Computed values

Formula	System	Functional	Remark	Result
Cl diffusion in bulk bcc W	-	PBEsol	the same calculation in r2SCAN missed its lab check	energy of substitutional Cl above the most favourable Cl configuration there 0.00 eV; energy of the Cl_W–V_W pair relative to the most stable Cl state there 1.97 eV; interstitial or interstitialcy Cl defect energy, with the most stable Cl state there as zero 3.94 eV
Cl diffusion along the coincidence interface of Mo(110) with Ti-terminated TiN(111)	matched at 14:13 surface cells, rotated by 0.8°, TiN strained by 0.2% and -2.7%	r²SCAN	this method missed its lab check; an idealized interface	energy of substitutional Cl above the most favourable Cl configuration there 0.00 eV; interstitial or interstitialcy Cl defect energy, with the most stable Cl state there as zero 0.44 eV
volume diffusion of chlorine in copper	-	RPBE	the same calculation in r2SCAN missed its lab check	energy of substitutional Cl above the most favourable Cl configuration there 0.00 eV; energy of the Cl_Cu–V_Cu pair relative to the most stable Cl state there 0.24 eV
Cl diffusion in bulk Mo	-	RPBE	the same calculation in r2SCAN missed its lab check	energy of substitutional Cl above the most favourable Cl configuration there 0.00 eV; interstitial or interstitialcy Cl defect energy, with the most stable Cl state there as zero 2.91 eV